DFT results

formula, space group, system, functional, remark, isotropic ²⁵Mg hyperfine coupling a [MHz], axial ²⁵Mg hyperfine coupling b (A∥ = a + 2b) [MHz]
magnesium monoxide, Fm-3m, "hydrogen interstitial defect neighboring a sodium substitutional on magnesium, charge -1, spin 1/2, about C3v symmetry, nucleus: Mg with 1 H at 1.86 Å and 6 O at 2.09 to 2.19 Å, 1.86 Å from the atom with the most spin, mean of 3 alike", r2SCAN on HSE06 geometries, this charge is never the stable one; the isotropic part lacks core polarization, 1.85, -0.80